Computed values

a-In–Ga–Zn–O with cation ratio In:Ga:Zn = 1:3:2, O atom (bonded to 2 Ga and 1 Zn; 3.60 Å from the defect) at an O vacancy (charge 0; the missing O was bonded to 1 Ga and 3 Zn; nearest metals Zn at 1.2 Å, Ga at 1.4 Å, Zn at 3.0 Å, Zn at 3.2 Å and Ga at 3.2 Å); r²SCAN (remark: such values missed their lab check; a learned potential made the glass; includes a lasting rearrangement of the glass); ¹⁷O C_Q: -4.12 MHz; ηQ: 0.78
elementary step CH3C(O)CHCCCH* + * → CH2C(O)CHCCCH* + H* on Rh(100); r2SCAN+rVV10//rev-vdW-DF2 (remark: the same calculation in rev-vdW-DF2 missed its lab check); barrier height from the adsorbed reactant to the transition state: 0.35 eV
protonolysis reaction IrClF5(g) + HCl(g) → IrCl2F4(g) + HF(g); PW6B95-D3(BJ)//ωB97X-D3(BJ) (remark: the same calculation in ωB97M-V missed its lab check on transition metals' reaction enthalpies; strong spin-orbit coupling is left out); reaction enthalpy ΔHr (298 K): -38.9 kJ mol⁻¹
protonolysis reaction ReCl5(g) + HI(g) → ReCl4I(g) + HCl(g); ωB97X-D3(BJ); d(Re–I) of the new bond in the first product: 2.51 Å; MBO(Re–I) for the new bond in the first product: 1.30; Re Hirshfeld charge (first product): 0.39 e; length of the newly formed H–Cl bond in the second product: 1.28 Å; H–Cl Mayer bond order in the second product (new bond): 0.99
bare Pt(111), surface Pt atom (bonded to 9 Pt, and to Hf of the adsorbate; 0.1 Å above the adsorbate-free surface's top heavy atom; one of 2 alike) beside intact adsorbed Hf(NMe2)4, coverage 0.94 per nm²; r2SCAN+rVV10; shortest Pt–Pt bond length: 2.75 Å; largest bonded Pt–Pt distance: 2.84 Å; length of the Pt-Hf bond to the adsorbed species: 2.80 Å
4H-SiC (P63mc), H on C's site, 4H polytype, quasi-cubic (k) C site, charge -1, H relaxed off the site, no free-carrier scattering, 1e20 defects/cm³; HSE06 (partly with r2SCAN force constants) + T-matrix and Boltzmann transport (remark: the same calculation in r2SCAN missed its lab check on dopants that give free carriers; the defect's scattering is probably a little low; from a small supercell, whose images affect the defect strongly; rough, as an atom is too loosely held to be harmonic); κ_lat perpendicular to c at 300 K: 93.3 W m-1 K-1; lattice contribution to the thermal conductivity in the c direction at 300 K: 99.4 W m-1 K-1
Ta2AlC (P6_3/mmc, #194), Cl bound to the Ta vacancy, chlorine with 3 Al and 1 Ta in its coordination shell; RPBE on rescaled r2SCAN geometries (remark: not checked against measurements); interstitial Cl–vacancy binding energy without zero-point correction (positive = attractive): 1.62 eV; zero-point-corrected vacancy binding energy E_bind of interstitial Cl (ZPE from r2SCAN, positive when binding is favorable): 1.64 eV
bilayer of α-In2Se3-type Al2Te3 (fourfold side up) on α-In2Se3-type Al2Te3 (fourfold side down) in AbBcA CaBbC stacking, sites labeled bottom to top, uppercase for anions and lowercase for cations; HSE06-D3(BJ) on r2SCAN+rVV10 geometries (remark: not checked against measurements; sensitive to the layer spacing, which this method didn't relax); energy relative to AbBcA BcAaB stacking: 16.47 meV per unit cell
ordered Ga0.5Al0.5Sb (P-4m2, #115), Ni at the Ga position, ordered phase of the alloy; r2SCAN+rVV10 with HSE06 band edges (remark: spin-orbit coupling matters here, and is left out; less sure for a partly filled d or f shell; a charge may not be stable; this method missed its lab check); double acceptor level (−2/−1) above Ev: 1.01 eV; double acceptor level (−2/−1) below Ec: 0.08 eV
gas-phase abstraction Ti(N(CH3)2)2Cl2 + H → Ti(N(CH3)2)2Cl + HCl; transition-state theory with Eckart tunneling on PW6B95-D3(BJ)//ωB97X-D3(BJ) (remark: not checked against measurements; a lower saddle may exist); log10 k_HPL at 100 °C (k in cm³/molecule/s): -15.2; log10 k_HPL at 200 °C (k in cm³/molecule/s): -14.5; log10 k_HPL at 300 °C (k in cm³/molecule/s): -13.9; log10 k_HPL at 400 °C (k in cm³/molecule/s): -13.4
monoclinic hafnia (P2_1/c, #14), Ti at the Hf position neighboring N at the O position, charge 0, spin 1/2, on the O site with 3 Hf at a mean 2.08 Å, about C1 symmetry, nucleus: Hf with 6 O at 2.04 to 2.24 Å and 1 N at 2.16 Å, 2.16 Å from the atom with the most spin; DD-PBE0 on HSE06 geometries (remark: hardly checked against measurements for such a metal; this charge is never the stable one; the isotropic part lacks core polarization); ¹⁷⁷Hf isotropic hyperfine parameter a_iso: -18.1 MHz; dipolar ¹⁷⁷Hf hyperfine coupling constant T (A∥ = a_iso + 2T): 1.24 MHz
amorphous Ga-Zn-O with Ga:Zn = 1:1, O atom (bonded to 2 Ga and 2 Zn at 1.89 to 2.28 Å) (the lower in coupling of 2 such), quenched structure 4, no defects; r2SCAN with semicore states (remark: such values missed their lab check; a learned potential made the glass; the sign means little, as η is near 1); ¹⁷O C_Q: 3.01 MHz
freestanding (011)-oriented Hf0.5Zr0.5O2 thin film 8 cation layers thick, cut from the ferroelectric orthorhombic Pca2_1 phase, -1.5% in-plane biaxial strain, no adsorbates, polar axis along [001], Hf and Zr on alternating planes; one-shot HSE06 on r2SCAN+rVV10 orbitals and geometries (remark: not checked against measurements; includes the effect of the field from its faces' net charge; it may have no barrier to the lower form; only metastable); surface excess energy per unit area, averaged over both sides and referenced to the equally strained crystal: 1.699 J/m²; ΔE vs. unstrained bulk m-phase (P21/c): 565.9 meV per cation
AlN(0001) with three F for every four top Al atoms, after adsorption of 6.0 HF per nm², surface unit cell of 1.00 nm²; rev-vdW-DF2//r2SCAN+rVV10 (remark: a rebuilt layer, which a real surface needn't reach; the polar slab has an unscreened field); vacuum level shift relative to the unmodified surface, referenced to the electrostatic potential deep in the slab: -0.29 eV
interstitial Ir in amorphous GeSe, average of the lowest-energy sites of the cells; DD-PBE0 on r2SCAN geometries (remark: not checked against measurements; a learned potential made the glass); transition level (+1/+3) above Ev: 0.25 eV; transition level (−1/+1) above Ev: 0.73 eV
tungsten (Im-3m, #229), unsupported (110) film with a thickness of 1.12 nm, made, 5 layers of atoms, upper face decorated with ordered oxygen adatoms (7 nm⁻²), J ∥ [001], T = 300 K; r²SCAN (remark: not checked against measurements); width-normalised Sharvin conductance GSh/W: 11.0 G₀/nm; conductance per unit cross-section in the ballistic limit: 0.760 ×10¹⁵ S/m²; Sharvin conductance per unit area relative to the bulk value: 0.869; σ/σ_bulk (same constant τ): 0.599; ballistic conductance ratio G/G_clean (same crystallographic direction): 0.624
glassy GeSe2, one Kr atom; r2SCAN on r2SCAN+rVV10 geometries (remark: not checked against measurements; a learned potential made the glass; in some cells counted from a lower form of the glass, or one of the path's saddles is unconfirmed, so the barrier may be too low); migration barrier from the lowest-energy site to the highest saddle point on the most favorable path through the glass, median across 5 simulation cells: 1.09 eV
reaction H2O + Ti(OH)3(NHTiF3) → Ti(OH)3(NH2) + TiF3(OH) in aqueous solution, 1 M undissociated species in pure water, implicit solvent only; DLPNO-CCSD(T)/CBS//B3LYP-D4 plus ωB97M-V/SMD solvation (remark: checked against only a few measurements); Gibbs free energy of reaction at 25 °C: -102.0 kJ mol⁻¹
the aqueous cleavage of the Ge-O bond of Ge(OH)-OGeOH (a cluster model of GeO) by HF, 3 further explicit waters, etchant at 1 mol/L, associative path; r2SCAN-D4/SMD//B3LYP-D4 (remark: this method missed its lab check; no saddle was found, so a constrained structure stands in for it); ΔG(separated reactants → TS1) for Ge-F formation with 2 H transfers at 25 °C: 18.1 kJ mol⁻¹; Gibbs energy of the fourth transition state relative to the separated reactants (Ge-O forms and Ge-O breaks, 25 °C): -11.5 kJ/mol
diffusion of the pair of substitutional Ta and a vacancy on Ni sites along the Σ3 (111)[1-10] symmetric tilt grain boundary in CsCl-type NiAl; GGA-PBEsol (remark: not checked against measurements; the defect's lowest form includes an antisite, and might come apart); segregation energy referenced to the identical defect in bulk NiAl (negative values favor segregation): -1.50 eV
3-atom Ta cluster on the bare RuO2(110) surface, best structure found, including reacted configurations; GGA-PBEsol (remark: the same calculation in r2SCAN+rVV10 missed its lab check; an atom lies within the surface; it reacts with the surface, and a lower structure may well be missing; the slab's magnetism may be an artefact); binding energy per atom relative to isolated adatoms (positive = bound): -0.16 eV
a free-standing (010) film of 6 cation layers cut from polar orthorhombic (Pca21) ZrO2, polar axis c, with 1 HF taken up on each face per 27 Å² cell; HSE06 on r2SCAN+rVV10 geometries (remark: not checked against measurements; the bare film is only metastable); energy of adsorption on the initially bare film, per HF (negative when energetically favoured): -2.177 eV
wurtzite GaN with Be on 8.33% of the cation sites and Si on 8.33% of the cation sites, stress-free, one quasi-random Ga40Be4Si4N48 cell, uniform polarization reversal through the layered hexagonal structure; GGA-PBEsol (remark: not checked against measurements); ΔEsw (switching barrier): 433.5 meV per formula unit; energy offset of the reversed-polarization state from the starting state, without dopant migration: -1.7 meV per formula unit; switched charge density along c divided by two (Ps): 137.5 μC/cm²
γ-polytype InSe (R3m) where Cd occupies 6.25% of the In sites, dopant density 1.1 × 10²¹ cm⁻³, bulk layered material, dopants in the neutral charge state, periodically repeated, on the site beside 3 Se and 1 In below the midplane of its layer (along z), pristine-host r2SCAN+rVV10 cell, 3m point symmetry, without SOC; HSE06 on r2SCAN+rVV10 geometries (remark: not checked against measurements); calculated EC − EV of the undoped host: 1.119 eV